Relaxed structures from a DFT study of Fe on Ge's site at the 90° Shockley partial in Ge (Fd-3m)

They can include metastable forms and reference structures, such as a clean host or a free molecule. Learned potentials proposed many of the starting structures, and made any amorphous part.

The defect in the dipole's cell (FeGe575, net moment 4 μB), relaxed in r2SCAN:
576
Lattice="19.6782 -19.7375 0.0104 21.9969 19.7375 -0.0297 0 0 16.0607" pbc="T T T"
Ge 20.502 -16.857 0.014
Ge 22.784 -16.019 0.013
Ge 15.733 -13.565 0.011
Ge 22.693 -13.559 0.009
Ge 18.052 -12.737 0.013
Ge 24.972 -12.693 0.006
Ge 11.012 -10.296 0.018
Ge 18.021 -10.269 0.009
Ge 24.945 -10.249 0.002
Ge 20.343 -9.45 0.007
Ge 20.374 -6.986 0.008
Ge 27.268 -6.991 -0.006
Ge 15.732 -6.159 0.002
Ge 22.698 -6.162 0.003
Ge 29.576 -6.191 0.016
Ge 8.613 -6.145 0.009
Ge 15.835 -3.689 0.003
Ge 22.805 -3.699 0.005
Ge 29.611 -3.745 0.025
Ge 3.829 -2.881 0.02
Ge 18.207 -2.878 0.002
Ge 25.137 -2.876 -0.006
Ge 18.522 -0.424 0.009
Ge 1.127 0.412 0.031
Ge 20.856 0.42 -0.011
Ge 35.523 2.82 0.003
Ge 7.671 2.917 -0.005
Ge 21.152 2.874 0
Ge 14.358 3.02 0.016
Ge 30.621 3.587 0.038
Ge 23.5 3.705 -0.002
Ge 37.825 3.706 -0.005
Ge 16.661 3.766 0.003
Ge 30.649 6.09 0.012
Ge 16.723 6.203 0.006
Ge 23.608 6.168 -0.006
Ge 32.998 6.936 -0.011
Ge 19.03 7.007 -0.004
Ge 25.951 6.976 -0.002
Ge 25.981 9.447 -0.009
Ge 12.154 9.458 -0.012
Ge 19.049 9.456 0.001
Ge 14.453 10.254 0.026
Ge 21.355 10.278 -0.002
Ge 28.316 10.258 0.008
Ge 21.315 12.737 -0.009
Ge 28.29 12.737 -0.006
Ge 16.722 13.505 -0.016
Ge 23.622 13.558 -0.014
Ge 23.523 16.02 -0.014
Ge 18.895 16.835 -0.015
Ge 3.493 -0.416 0.082
Ge 7.949 0.449 0.072
Ge 14.433 12.687 0.057
Ge 31.922 -2.985 0.152
Ge 13.925 0.642 0.275
Ge 32.483 -0.643 0.68
Ge 11.604 0.649 1.304
Ge 34.793 -0.631 1.723
Ge 11.042 3.002 1.841
Ge 12.198 -6.083 1.943
Ge 12.234 -3.577 1.875
Ge 24.34 0.408 1.936
Ge 8.714 7.068 1.938
Ge 17.044 -16.854 2.021
Ge 19.339 -16.016 2.024
Ge 19.233 -13.557 2.018
Ge 26.122 -13.526 1.999
Ge 14.504 -12.795 2.018
Ge 21.535 -12.732 2.015
Ge 14.505 -10.298 2.01
Ge 21.502 -10.273 2.011
Ge 28.373 -10.247 1.983
Ge 16.842 -9.463 2.019
Ge 30.685 -9.494 2.003
Ge 9.84 -9.437 2.025
Ge 23.804 -9.439 2.012
Ge 30.682 -7.075 2.008
Ge 16.876 -6.983 2.021
Ge 23.834 -6.985 2.01
Ge 9.845 -6.927 2.012
Ge 19.22 -6.169 2.017
Ge 26.143 -6.168 2.003
Ge 5.033 -3.691 2.034
Ge 19.328 -3.701 2.021
Ge 26.237 -3.713 2.005
Ge 35.221 -3.02 2.009
Ge 21.676 -2.873 2.009
Ge 28.55 -2.91 2.041
Ge 7.355 -2.829 2.043
Ge 14.679 -2.815 1.987
Ge 21.968 -0.417 1.99
Ge 28.807 -0.447 1.958
Ge 17.492 0.425 2.039
Ge 39.367 0.419 1.987
Ge 4.262 2.886 2.014
Ge 17.72 2.883 2.015
Ge 24.658 2.863 1.993
Ge 34.171 3.532 2
Ge 27.053 3.649 1.988
Ge 20.041 3.708 2.01
Ge 6.507 3.769 1.98
Ge 13.272 3.898 1.998
Ge 27.127 6.131 1.996
Ge 34.159 6.053 1.992
Ge 20.147 6.166 2.007
Ge 13.299 6.304 2.011
Ge 29.49 6.922 2.037
Ge 15.61 7.034 2.014
Ge 22.469 6.994 2.004
Ge 29.507 9.427 2.014
Ge 15.611 9.462 2.026
Ge 22.501 9.456 2.004
Ge 17.904 10.277 2.009
Ge 24.824 10.276 2.001
Ge 17.867 12.723 2.007
Ge 24.794 12.744 2
Ge 20.155 13.554 2
Ge 27.116 13.576 2.003
Ge 20.051 16.005 1.991
Ge 22.331 16.844 1.992
Ge 22.015 19.307 2.002
Ge 32.97 -6.281 2.102
Ge 15.178 -0.384 2.086
Ge 4.668 0.433 2.088
Ge 31.711 2.763 2.113
Ge 32.955 -3.858 2.161
Ge 7.082 -0.357 2.197
Ge 31.102 0.355 2.415
Ge 11.741 -0.357 3.607
Ge 35.758 0.353 3.826
Ge 11.13 -2.765 3.909
Ge 38.172 -0.438 3.935
Ge 27.665 0.384 3.937
Ge 9.886 3.854 3.862
Ge 9.872 6.278 3.921
Ge 20.511 -16.852 4.031
Ge 22.79 -16.011 4.032
Ge 15.726 -13.584 4.02
Ge 22.688 -13.559 4.023
Ge 18.046 -12.751 4.023
Ge 24.976 -12.728 4.017
Ge 11.011 -10.303 4.025
Ge 18.021 -10.283 4.021
Ge 24.937 -10.283 4.016
Ge 20.342 -9.46 4.019
Ge 27.229 -9.465 3.999
Ge 13.338 -9.429 4.007
Ge 20.376 -6.997 4.018
Ge 27.234 -7.036 4.01
Ge 13.352 -6.924 3.985
Ge 29.544 -6.306 4.013
Ge 22.696 -6.166 4.016
Ge 8.682 -6.057 4.03
Ge 15.714 -6.13 4.026
Ge 29.571 -3.9 4.026
Ge 36.335 -3.773 4.043
Ge 22.802 -3.707 4.013
Ge 15.789 -3.648 4.034
Ge 8.67 -3.535 4.023
Ge 3.8 -2.89 4.031
Ge 18.183 -2.862 4.029
Ge 25.123 -2.883 4.008
Ge 3.474 -0.425 4.037
Ge 25.351 -0.425 3.983
Ge 1.147 0.421 4.011
Ge 20.873 0.418 4.033
Ge 28.163 2.816 4.036
Ge 35.485 2.824 3.98
Ge 14.294 2.909 3.982
Ge 21.166 2.874 4.015
Ge 7.62 3.017 4.014
Ge 16.606 3.713 4.018
Ge 23.515 3.701 4.002
Ge 37.808 3.684 3.989
Ge 16.701 6.167 4.021
Ge 23.621 6.17 4.01
Ge 32.998 6.925 4.01
Ge 19.012 6.983 4.015
Ge 25.967 6.982 4.002
Ge 12.159 7.072 4.015
Ge 19.038 9.437 4.013
Ge 12.149 9.491 4.021
Ge 26 9.463 4.009
Ge 14.462 10.244 4.04
Ge 21.343 10.267 4.006
Ge 28.341 10.293 4.013
Ge 21.306 12.725 4.009
Ge 28.338 12.791 4.006
Ge 16.721 13.521 4.025
Ge 23.611 13.548 4.008
Ge 23.503 16.007 3.999
Ge 18.902 16.848 3.998
Ge 18.501 -0.408 4.086
Ge 14.034 0.447 4.064
Ge 30.608 3.577 4.148
Ge 30.643 6.082 4.08
Ge 14.45 12.666 4.075
Ge 31.8 -3.004 4.182
Ge 8.048 0.628 4.3
Ge 31.238 -0.651 4.718
Ge 10.359 0.64 5.341
Ge 28.917 -0.643 5.748
Ge 39.348 0.407 5.942
Ge 10.921 2.982 5.87
Ge 17.015 -16.865 6.032
Ge 19.318 -16.03 6.036
Ge 19.221 -13.568 6.034
Ge 26.121 -13.51 6.039
Ge 14.551 -12.742 6.027
Ge 21.526 -12.744 6.032
Ge 14.527 -10.263 6.013
Ge 21.49 -10.285 6.03
Ge 28.384 -10.257 6.001
Ge 23.793 -9.458 6.023
Ge 30.684 -9.461 6.038
Ge 9.844 -9.443 6.033
Ge 16.859 -9.448 6.025
Ge 16.89 -6.977 6.022
Ge 23.815 -7.008 6.025
Ge 30.68 -7.04 6.045
Ge 9.846 -6.938 6.033
Ge 19.232 -6.167 6.024
Ge 26.121 -6.203 6.017
Ge 12.193 -6.09 6.009
Ge 26.182 -3.766 6.02
Ge 5.016 -3.714 6.028
Ge 19.342 -3.704 6.024
Ge 12.222 -3.587 5.984
Ge 28.485 -3.021 6.007
Ge 21.688 -2.874 6.022
Ge 35.172 -2.922 6.029
Ge 7.317 -2.824 6.02
Ge 34.892 -0.453 5.951
Ge 21.985 -0.419 6.033
Ge 24.319 0.423 6.013
Ge 4.268 2.898 6.028
Ge 17.706 2.876 6.029
Ge 24.636 2.878 6.02
Ge 13.231 3.743 5.998
Ge 20.037 3.702 6.02
Ge 27.007 3.692 6.02
Ge 34.313 3.665 6.025
Ge 6.519 3.792 6.042
Ge 34.229 6.142 6.014
Ge 13.267 6.188 6.007
Ge 20.147 6.166 6.026
Ge 27.106 6.163 6.026
Ge 8.731 7.047 5.957
Ge 15.574 6.989 6.03
Ge 22.473 6.99 6.021
Ge 15.59 9.429 6.043
Ge 22.486 9.458 6.02
Ge 29.507 9.454 6.026
Ge 17.891 10.243 6.019
Ge 24.819 10.257 6.023
Ge 17.873 12.687 6.016
Ge 24.789 12.726 6.014
Ge 20.153 13.553 6.016
Ge 27.107 13.557 6.013
Ge 20.058 16.013 6.009
Ge 22.342 16.846 6.01
Ge 22.036 19.315 5.982
Ge 32.98 -6.267 6.089
Ge 32.954 -3.845 6.141
Ge 14.633 -2.814 6.067
Ge 6.803 -0.385 6.129
Ge 4.499 0.43 6.068
Ge 17.32 0.431 6.095
Ge 31.989 2.8 6.137
Ge 29.463 6.966 6.052
Ge 14.895 -0.346 6.203
Ge 32.614 0.387 6.433
Ge 10.229 -0.389 7.62
Ge 27.948 0.347 7.85
Ge 10.853 -2.802 7.915
Ge 36.039 0.38 7.924
Ge 9.889 3.842 7.912
Ge 20.502 -16.857 8.045
Ge 22.784 -16.02 8.044
Ge 15.733 -13.564 8.042
Ge 22.692 -13.56 8.04
Ge 18.051 -12.737 8.043
Ge 24.972 -12.694 8.037
Ge 11.009 -10.295 8.046
Ge 18.02 -10.269 8.04
Ge 24.946 -10.25 8.034
Ge 13.345 -9.454 8.024
Ge 20.342 -9.45 8.037
Ge 27.248 -9.433 8.009
Ge 13.377 -6.966 8
Ge 20.374 -6.986 8.038
Ge 27.269 -6.992 8.025
Ge 15.731 -6.159 8.032
Ge 22.698 -6.162 8.034
Ge 29.577 -6.191 8.047
Ge 8.614 -6.144 8.038
Ge 36.325 -3.799 8.011
Ge 8.53 -3.667 8.028
Ge 15.833 -3.689 8.033
Ge 22.805 -3.698 8.035
Ge 18.206 -2.879 8.031
Ge 25.137 -2.875 8.025
Ge 18.521 -0.425 8.04
Ge 25.522 -0.428 7.957
Ge 38.342 -0.438 7.986
Ge 20.855 0.418 8.019
Ge 28.207 2.816 7.986
Ge 35.523 2.819 8.034
Ge 7.672 2.919 8.025
Ge 21.153 2.873 8.032
Ge 14.357 3.02 8.046
Ge 23.499 3.704 8.027
Ge 37.826 3.706 8.025
Ge 16.66 3.766 8.034
Ge 30.648 6.091 8.044
Ge 16.726 6.203 8.037
Ge 23.601 6.172 8.046
Ge 9.865 6.264 7.966
Ge 32.997 6.936 8.019
Ge 12.165 7.037 8.009
Ge 19.03 7.012 8.036
Ge 25.944 6.988 8.033
Ge 12.16 9.458 8.017
Ge 19.065 9.465 8.023
Ge 25.992 9.461 8.044
Ge 28.326 10.26 8.032
Ge 21.317 12.714 8.016
Ge 28.294 12.738 8.026
Ge 16.726 13.503 8.017
Ge 23.621 13.55 8.028
Ge 23.524 16.014 8.018
Ge 18.899 16.83 8.016
Ge 29.612 -3.745 8.056
Ge 3.829 -2.882 8.052
Ge 3.492 -0.416 8.112
Ge 1.127 0.412 8.062
Ge 7.95 0.45 8.101
Ge 30.62 3.588 8.068
Ge 14.461 10.253 8.055
Ge 21.381 10.25 8.06
Ge 14.437 12.686 8.087
Ge 31.923 -2.985 8.183
Ge 13.925 0.642 8.306
Ge 32.483 -0.643 8.712
Ge 11.604 0.649 9.335
Ge 34.794 -0.633 9.753
Ge 12.233 -3.579 9.905
Ge 11.042 3.002 9.871
Ge 19.232 -13.557 10.048
Ge 26.123 -13.526 10.029
Ge 14.503 -12.795 10.048
Ge 21.535 -12.733 10.045
Ge 14.502 -10.297 10.04
Ge 21.501 -10.273 10.041
Ge 28.376 -10.248 10.013
Ge 16.84 -9.463 10.049
Ge 30.69 -9.495 10.032
Ge 23.804 -9.439 10.042
Ge 30.684 -7.075 10.039
Ge 23.834 -6.985 10.041
Ge 9.845 -6.927 10.042
Ge 19.219 -6.169 10.047
Ge 26.144 -6.168 10.033
Ge 12.198 -6.084 9.973
Ge 26.237 -3.713 10.035
Ge 35.224 -3.022 10.039
Ge 21.675 -2.873 10.039
Ge 14.676 -2.819 10.018
Ge 21.968 -0.416 10.02
Ge 28.808 -0.447 9.989
Ge 24.34 0.41 9.966
Ge 39.367 0.416 10.017
Ge 4.263 2.885 10.045
Ge 17.713 2.874 10.046
Ge 24.658 2.868 10.024
Ge 34.171 3.531 10.03
Ge 20.031 3.695 10.041
Ge 27.052 3.654 10.018
Ge 6.508 3.768 10.01
Ge 13.272 3.899 10.028
Ge 27.123 6.137 10.026
Ge 34.158 6.054 10.022
Ge 20.156 6.153 10.038
Ge 13.301 6.304 10.041
Ge 15.611 7.035 10.045
Ge 22.446 7.034 10.033
Ge 8.715 7.067 9.968
Ge 29.509 9.43 10.044
Fe 22.511 9.454 10.035
Ge 17.919 10.271 10.04
Ge 24.783 10.26 10.031
Ge 17.875 12.718 10.037
Ge 24.813 12.728 10.031
Ge 20.167 13.54 10.031
Ge 27.122 13.585 10.033
Ge 20.054 15.996 10.022
Ge 22.333 16.84 10.022
Ge 22.015 19.305 10.032
Ge 17.044 -16.856 10.052
Ge 19.338 -16.017 10.054
Ge 9.84 -9.437 10.055
Ge 16.874 -6.983 10.052
Ge 32.974 -6.283 10.132
Ge 5.039 -3.685 10.064
Ge 19.327 -3.7 10.051
Ge 28.55 -2.91 10.072
Ge 7.36 -2.824 10.073
Ge 15.175 -0.389 10.116
Ge 4.669 0.432 10.118
Ge 17.487 0.418 10.069
Ge 31.71 2.764 10.143
Ge 29.488 6.924 10.067
Ge 15.621 9.463 10.057
Ge 32.957 -3.859 10.191
Ge 7.086 -0.353 10.227
Ge 31.102 0.355 10.445
Ge 11.74 -0.357 11.638
Ge 11.131 -2.765 11.94
Ge 35.759 0.351 11.857
Ge 9.887 3.855 11.893
Ge 24.976 -12.729 12.047
Ge 24.937 -10.283 12.045
Ge 20.342 -9.46 12.049
Ge 27.23 -9.466 12.028
Ge 13.335 -9.429 12.039
Ge 20.376 -6.996 12.049
Ge 27.234 -7.037 12.039
Ge 13.351 -6.924 12.016
Ge 29.545 -6.306 12.043
Ge 22.695 -6.165 12.046
Ge 22.802 -3.706 12.043
Ge 25.123 -2.882 12.037
Ge 25.351 -0.423 12.013
Ge 38.173 -0.442 11.965
Ge 1.148 0.421 12.041
Ge 27.665 0.385 11.967
Ge 35.485 2.823 12.01
Ge 14.293 2.909 12.012
Ge 21.166 2.874 12.044
Ge 7.621 3.018 12.045
Ge 16.605 3.713 12.048
Ge 23.513 3.702 12.033
Ge 37.808 3.684 12.019
Ge 23.613 6.177 12.019
Ge 9.872 6.278 11.952
Ge 32.997 6.925 12.041
Ge 19.011 6.99 12.037
Ge 25.96 6.994 12.029
Ge 12.161 7.072 12.045
Ge 26.011 9.478 12.015
Ge 21.367 10.237 12.004
Ge 28.351 10.295 12.05
Ge 21.307 12.702 12.046
Ge 28.342 12.792 12.034
Ge 23.609 13.538 12.026
Ge 23.503 16 12.029
Ge 18.904 16.842 12.027
Ge 20.51 -16.853 12.061
Ge 22.79 -16.012 12.062
Ge 15.725 -13.584 12.05
Ge 22.688 -13.559 12.053
Ge 18.046 -12.751 12.053
Ge 11.008 -10.302 12.058
Ge 18.02 -10.283 12.051
Ge 8.685 -6.056 12.062
Ge 15.713 -6.131 12.057
Ge 29.571 -3.901 12.056
Ge 36.336 -3.776 12.074
Ge 15.788 -3.649 12.065
Ge 8.672 -3.534 12.054
Ge 3.8 -2.892 12.061
Ge 18.182 -2.864 12.06
Ge 3.474 -0.426 12.067
Ge 18.5 -0.409 12.117
Ge 14.034 0.447 12.094
Ge 20.872 0.417 12.064
Ge 28.162 2.817 12.064
Ge 30.642 6.083 12.109
Ge 16.703 6.167 12.051
Ge 19.051 9.446 12.056
Ge 12.154 9.491 12.052
Ge 14.469 10.242 12.071
Ge 14.453 12.665 12.106
Ge 16.725 13.518 12.053
Ge 31.801 -3.004 12.212
Ge 30.607 3.578 12.178
Ge 8.048 0.63 12.332
Ge 31.238 -0.652 12.748
Ge 10.358 0.64 13.372
Ge 28.916 -0.643 13.777
Ge 10.921 2.981 13.901
Ge 14.527 -10.263 14.044
Ge 28.384 -10.258 14.031
Ge 26.121 -6.204 14.047
Ge 12.193 -6.091 14.041
Ge 26.182 -3.766 14.05
Ge 12.222 -3.588 14.015
Ge 28.485 -3.022 14.037
Ge 7.317 -2.824 14.05
Ge 34.892 -0.453 13.981
Ge 24.319 0.424 14.043
Ge 39.349 0.407 13.971
Ge 13.231 3.743 14.029
Ge 20.037 3.702 14.048
Ge 27.008 3.692 14.049
Ge 34.229 6.142 14.044
Ge 13.267 6.188 14.038
Ge 20.147 6.166 14.045
Ge 27.106 6.163 14.045
Ge 8.731 7.047 13.987
Ge 22.472 6.992 14.039
Ge 22.485 9.459 14.042
Ge 24.818 10.256 14.033
Ge 17.873 12.687 14.049
Ge 24.789 12.726 14.035
Ge 20.152 13.554 14.042
Ge 27.107 13.556 14.04
Ge 20.057 16.013 14.042
Ge 22.341 16.846 14.037
Ge 22.036 19.315 14.012
Ge 17.015 -16.866 14.062
Ge 19.318 -16.03 14.066
Ge 19.221 -13.568 14.064
Ge 26.121 -13.51 14.069
Ge 14.551 -12.742 14.058
Ge 21.526 -12.744 14.062
Ge 21.49 -10.285 14.06
Ge 23.793 -9.458 14.052
Ge 30.684 -9.462 14.067
Ge 9.844 -9.444 14.07
Ge 16.86 -9.448 14.056
Ge 16.89 -6.978 14.053
Ge 23.815 -7.008 14.055
Ge 30.68 -7.04 14.075
Ge 9.846 -6.938 14.065
Ge 32.98 -6.268 14.117
Ge 19.231 -6.167 14.055
Ge 5.016 -3.714 14.058
Ge 19.342 -3.704 14.055
Ge 21.688 -2.873 14.052
Ge 35.171 -2.922 14.058
Ge 14.633 -2.814 14.098
Ge 21.985 -0.419 14.065
Ge 4.499 0.429 14.099
Ge 17.32 0.431 14.126
Ge 4.268 2.898 14.059
Ge 17.706 2.875 14.058
Ge 24.636 2.879 14.052
Ge 34.313 3.665 14.055
Ge 6.519 3.792 14.073
Ge 15.574 6.989 14.058
Ge 29.464 6.965 14.082
Ge 15.588 9.429 14.08
Ge 29.507 9.453 14.063
Ge 17.888 10.243 14.054
Ge 32.954 -3.846 14.172
Ge 6.802 -0.385 14.159
Ge 14.894 -0.346 14.233
Ge 31.989 2.8 14.166
Ge 32.614 0.387 14.463
Ge 10.228 -0.39 15.651
Ge 10.852 -2.803 15.946
Ge 27.948 0.346 15.88
Ge 9.888 3.841 15.942
Ge 27.247 -9.432 16.038
Ge 13.379 -6.966 16.031
Ge 36.322 -3.797 16.042
Ge 25.522 -0.429 15.988
Ge 38.34 -0.435 16.016
Ge 36.038 0.382 15.955
Ge 28.208 2.815 16.015
Ge 9.864 6.263 15.996
Ge 12.163 7.037 16.04
Ge 13.348 -9.454 16.056
Ge 8.528 -3.669 16.059
